Simulation summary

Compound  Symmetry  Case  Functional  Remark  ω_max(Γ) [cm-1]
Si5CGe4  I-4m2  at 6 GPa  MACE-MPA-0 (machine-learned potential)  without LO-TO splitting  524